DFT results

1. zircon (ZrSiO4), Cd_Zr defect, 1 in 6: r2SCAN+rVV10 substitutional energy 12.4 eV